When Si2PN in P2/m is calculated with MS-B86bl (remark: doubtful: it includes the strain energy of another functional's geometry), the mixing energy relative to SiN and SiP in the Pnnm structure is 246.9 meV atom⁻¹. When Si8P7N in Cm is calculated with MS-B86bl (remark: doubtful: it includes the strain energy of another functional's geometry), the mixing energy relative to SiN and SiP in the Pnnm structure is 75.19 meV atom⁻¹.